Simulation summary

When the reaction Ru(dmbd)(CO)3 → C9H9O3Ru* + H* (by C-H scission; Ru(dmbd)(CO)3 = tricarbonyl(2,3-dimethylbutadiene)ruthenium) at a full inhibitor layer of acetic acid (bound by AcOH → C2H3O2* + ½ H2; 7.6 per nm²), less one molecule per cell, on bare Ru(0001) (1.57 nm² cell, gas at 10 Pa) is calculated with transition-state theory on r²SCAN+rVV10 (remark: not checked against measurements; with estimated vibrations), the activation energy of the reaction from the adsorbed state, from the local Arrhenius slope at 250 °C is 1.98 eV, the lg(A/s⁻¹) for the forward reaction of the adsorbed reactant, T = 250 °C is 11.7, the log10[k(250 °C)/s⁻¹] for the adsorbed precursor state reacting is -7.3 and the lg of the reactive collision probability at the surface at 250 °C is -21.7.
When the reaction [C2H6N]* + HfI4 → I* + [C2H6N]HfI3 at a full inhibitor layer of bis(dimethylamino)dimethylsilane (bound by SiMe2(NMe2)2 → SiC4H12N* + C2H6N*; 1.3 per nm²) on bare tungsten(110) (1.48 nm² surface unit cell, gas-phase pressure of 10 Pa) is calculated with transition-state theory on r²SCAN+rVV10 (remark: not checked against measurements; an unconfirmed saddle; with estimated vibrations), the activation energy of the reaction from the adsorbed state, from the local Arrhenius slope at 250 °C is 0.74 eV, the lg(A/s⁻¹) for the forward reaction of the adsorbed reactant, T = 250 °C is 12.9, the log10[k(250 °C)/s⁻¹] for the adsorbed precursor state reacting is 5.8, the log10 of the reverse rate constant in s⁻¹ at 250 °C is -2.9 and the lg of the reactive collision probability at the surface at 250 °C is -7.5.
When the reaction [C4H10N]* + HfCp(NMe2)3 → NMe2* + [C4H10N]Hf(C5H5)(NMe2)2 (HfCp(NMe2)3 = (cyclopentadienyl)tris(dimethylamido)hafnium) at a full inhibitor layer of butylamine (bound by BuNH2 → C4H10N* + ½ H2; 6.1 per nm²) on bare copper(111) (1.48 nm² surface unit cell, gas-phase pressure of 10 Pa) is calculated with transition-state theory on optB88-vdW//r²SCAN+rVV10 (remark: not checked against measurements; a surface atom is drawn up, over an unknown barrier; an inhibitor lifts off the surface, over an unknown barrier; from a constrained structure, not a true saddle; with estimated vibrations), the activation energy of the reaction from the adsorbed state, from the local Arrhenius slope at 250 °C is 2.63 eV, the log10[k(250 °C)/s⁻¹] for the adsorbed precursor state reacting is -12.6 and the lg of the reactive collision probability at the surface at 250 °C is -26.4.
When the reaction O-H* + Ru(PhEt)(Et-chd) → O-Ru(PhEt)(Et-chd·H)* (Ru(PhEt)(Et-chd) = (1-ethyl-1,4-cyclohexadiene)(ethylbenzene)ruthenium) at a full inhibitor layer of acetic acid (bound by AcOH + OH* → C2H3O2* + H2O; 0.7 per nm²) on methylated amorphous SiO2 (a model of SiOCH), with 2.8 Si-CH3 and 1.4 OH per nm² (1.45 nm² cell, gas at 10 Pa) is calculated with transition-state theory on HSE06-D3(BJ)//r²SCAN+rVV10 (remark: not checked against measurements; crowded by its periodic images; one patch of a glass that a learned potential made; the slab may have a lower form; with estimated vibrations), the activation energy of the reaction from the adsorbed state, from the local Arrhenius slope at 250 °C is 2.04 eV, the log10[k(250 °C)/s⁻¹] for the adsorbed precursor state reacting is -7.0 and the log10 of the one-way (forward) rate per site in s⁻¹ at 250 °C, with no reverse reaction is -14.3.
We ran transition-state theory on HSE06-D3(BJ)//r²SCAN+rVV10 on the reaction [C7H5O2]* + Ru(tmm)(CO)3 → [C7H5O2]Ru(tmm)(CO)2* + CO (Ru(tmm)(CO)3 = tricarbonyl(trimethylenemethane)ruthenium) at a full inhibitor layer of benzoic acid (bound by PhCOOH + NH2* → C7H5O2* + NH3; 4.3 per nm²), less one molecule per cell, on amorphous Si3N4 with 4.3 NH2 and 4.3 NH per nm² (1.16 nm² cell, gas at 10 Pa) (remark: not checked against measurements; its edge-sharing tetrahedra may be unusually reactive; one patch of a glass that a learned potential made; the slab has a lower form; with estimated vibrations) and found that its activation energy of the reaction from the adsorbed state, from the local Arrhenius slope at 250 °C is 1.96 eV, its log10[k(250 °C)/s⁻¹] for the adsorbed precursor state reacting is -5.4, its log10 of the reverse rate constant in s⁻¹ at 250 °C is 10.7 and its lg of the reactive collision probability at the surface at 250 °C is -18.2.
When the reaction MoO2Cl2 → MoO2Cl* + Cl* at a full inhibitor layer of ethanol (bound by EtOH → C2H5O* + ½ H2; 5.9 per nm²) on bare Mo(110) (1.54 nm² cell, gas at 10 Pa) is calculated with transition-state theory on r²SCAN+rVV10 (remark: not checked against measurements; from a constrained structure, not a true saddle; the adsorbed precursor is ionized, so this holds only at about one per cell; the inhibitors move aside, over an unknown barrier; the top may be a constrained point on the way into the layer; with estimated vibrations), the activation energy of the reaction from the adsorbed state, from the local Arrhenius slope at 400 °C is 0.14 eV, the lg(A/s⁻¹) for the forward reaction of the adsorbed reactant, T = 400 °C is 11.8 and the log10[k(400 °C)/s⁻¹] for the adsorbed precursor state reacting is 10.8.
When the reaction phenol → C6H5O* + H* (by C-H scission, on the surface's metal atoms) on pristine (100) surface of TiN (1.16 nm² surface unit cell, gas-phase pressure of 10 Pa) is calculated with transition-state theory on optB88-vdW//r²SCAN+rVV10 (remark: r2SCAN+rVV10 missed its lab check on sticking probabilities; with estimated vibrations), the activation energy of the reaction from the adsorbed state, from the local Arrhenius slope at 250 °C is 1.43 eV, the log10[k(250 °C)/s⁻¹] for the adsorbed precursor state reacting is -1.2, the log10 of the reverse rate constant in s⁻¹ at 250 °C is 6.1 and the lg of the reactive collision probability at the surface at 250 °C is -9.0.
When the reaction N-H* + RuO4 → N-RuO3(OH)* on NH2/NH3-terminated AlN(0001), with NH2 on 3/4 and NH3 on 1/4 of the topmost Al atoms (1.00 nm² surface unit cell, gas-phase pressure of 10 Pa) is calculated with transition-state theory on rev-vdW-DF2//r²SCAN+rVV10 (remark: this method missed its lab check on sticking probabilities; the polar slab has an unscreened field), the activation energy of the reaction from the adsorbed state, from the local Arrhenius slope at 250 °C is 1.98 eV, the log10[k(250 °C)/s⁻¹] for the adsorbed precursor state reacting is -7.2, the log10 of the reverse rate constant in s⁻¹ at 250 °C is 8.1 and the log10 of the one-way (forward) rate per site in s⁻¹ at 250 °C, with no reverse reaction is -15.3.
We ran transition-state theory on optB88-vdW//r²SCAN+rVV10 on the reaction MoCl5 → MoCl4* + Cl* at a full inhibitor layer of acetylacetone (enol) (bound by Hacac + OH* → C5H7O2* + H2O; 2.8 per nm²) on wz-CoO(0001) with 5.7 bridging OH nm⁻², as a model of the native oxide on cobalt (1.40 nm² surface unit cell, gas-phase pressure of 10 Pa) (remark: not checked against measurements; a higher saddle may lie on the way; from a constrained structure, not a true saddle; its electronic state is in doubt; this method nearly closes the oxide's gap; with estimated vibrations) and found that its activation energy of the reaction from the adsorbed state, from the local Arrhenius slope at 400 °C is 1.09 eV, its log10[k(400 °C)/s⁻¹] for the adsorbed precursor state reacting is 5.1 and its log10 of the one-way (forward) rate per site in s⁻¹ at 400 °C, with no reverse reaction is 4.0.
When the reaction O-H* + Zr(NMe2)4 → O-Zr(NMe2)3* + HNMe2 (Zr(NMe2)4 = tetrakis(dimethylamido)zirconium) on hydroxylated (-111) surface of monoclinic ZrO2, with 4.5 bridging OH groups per nm² (1.33 nm² surface unit cell, gas-phase pressure of 10 Pa) is calculated with transition-state theory on optB88-vdW//r²SCAN+rVV10 (remark: r2SCAN+rVV10 missed its lab check on sticking probabilities; a lower path may exist; includes a rearrangement of the surface), the activation energy of the reaction from the adsorbed state, from the local Arrhenius slope at 250 °C is 0.42 eV and the log10[k(250 °C)/s⁻¹] for the adsorbed precursor state reacting is 9.3.
We ran transition-state theory on rev-vdW-DF2//r²SCAN+rVV10 on the reaction [C5H7O2]* + Mo(MeCp)(CO)2(NO) → [C5H7O2]Mo(MeCp)(CO)(NO)* + CO (Mo(MeCp)(CO)2(NO) = dicarbonyl(methylcyclopentadienyl)(nitrosyl)molybdenum) at a full inhibitor layer of acetylacetone (enol) (bound by Hacac + OH* → C5H7O2* + H2O; 3.6 per nm²) on amorphous Al2O3 film surface with an areal OH density of 7.2/nm² (1.11 nm² surface unit cell, gas-phase pressure of 10 Pa) (remark: not checked against measurements; an unconfirmed saddle; one patch of a glass that a learned potential made; the slab has a lower form; with estimated vibrations) and found that its activation energy of the reaction from the adsorbed state, from the local Arrhenius slope at 250 °C is 1.64 eV, its log10[k(250 °C)/s⁻¹] for the adsorbed precursor state reacting is -4.5, its log10 of the reverse rate constant in s⁻¹ at 250 °C is 8.8 and its lg of the reactive collision probability at the surface at 250 °C is -18.2.
We ran transition-state theory on r²SCAN+rVV10 on the reaction Ru(CO)3(tmm·H)* + H2 → RuH(CO)3(tmm·H)* + H* (with that H on an atom that held the fragment, and then RuC7H8O3 leaves to the gas) on O-bound Ru(CO)3(TMM·H) complex from the reaction of Ru(TMM)(CO)3 (TMM = trimethylenemethane) with surface O-H on amorphous TiO2 having 4.1 OH per nm² (1.46 nm² surface unit cell, gas-phase pressure of 10 Pa) (remark: not checked against measurements; a lower path may exist; one patch of a glass that a learned potential made) and found that its activation energy of the reaction from the adsorbed state, from the local Arrhenius slope at 250 °C is 1.21 eV, its lg(A/s⁻¹) for the forward reaction of the adsorbed reactant, T = 250 °C is 12.1, its log10[k(250 °C)/s⁻¹] for the adsorbed precursor state reacting is 0.4, its log10 of the reverse rate constant in s⁻¹ at 250 °C is -0.4 and its lg of the reactive collision probability at the surface at 250 °C is -13.3.
When the reaction O-H* + Ru(EtCp)2 → O-Ru(EtCp)* + EtCpH (Ru(EtCp)2 = bis(ethylcyclopentadienyl)ruthenium) at a full inhibitor layer of butanethiol (bound by BuSH + OH* → C4H9S* + H2O; 3.3 per nm²), less one molecule per cell, on amorphous HfO2 with 6.7 OH per nm² (1.19 nm² cell, gas at 10 Pa) is calculated with transition-state theory on ωB97M-V//r²SCAN+rVV10 (remark: not checked against measurements; a lower path may exist; one patch of a glass that a learned potential made; with estimated vibrations), the activation energy of the reaction from the adsorbed state, from the local Arrhenius slope at 250 °C is 2.52 eV, the log10[k(250 °C)/s⁻¹] for the adsorbed precursor state reacting is -11.8, the log10 of the reverse rate constant in s⁻¹ at 250 °C is 4.4 and the log10 of the one-way (forward) rate per site in s⁻¹ at 250 °C, with no reverse reaction is -15.5.
When the reaction O-H* + MoOF4 → O-MoOF3* + HF on amorphous Ta2O5 film surface with an areal OH density of 4.7/nm² (1.27 nm² surface unit cell, gas-phase pressure of 10 Pa) is calculated with transition-state theory on r²SCAN+rVV10 (remark: this method missed its lab check on sticking probabilities; a lower path may exist; a proton moves first, over the path's highest saddle; includes a surface proton's move; one patch of a glass that a learned potential made; the slab has a lower form; with estimated vibrations), the activation energy of the reaction from the adsorbed state, from the local Arrhenius slope at 250 °C is 0.39 eV, the lg(A/s⁻¹) for the forward reaction of the adsorbed reactant, T = 250 °C is 12.2 and the log10[k(250 °C)/s⁻¹] for the adsorbed precursor state reacting is 8.5.
When the reaction MoCl5 → MoCl4* + Cl* on bare iridium(111) (1.02 nm² surface unit cell, gas-phase pressure of 10 Pa) is calculated with transition-state theory on rev-vdW-DF2//r²SCAN+rVV10 (remark: this method missed its lab check on sticking probabilities), the activation energy of the reaction from the adsorbed state, from the local Arrhenius slope at 250 °C is 0.18 eV, the log10[k(250 °C)/s⁻¹] for the adsorbed precursor state reacting is 11.2, the log10 of the reverse rate constant in s⁻¹ at 250 °C is 9.4 and the log10 of the one-way (forward) rate per site in s⁻¹ at 250 °C, with no reverse reaction is 4.1.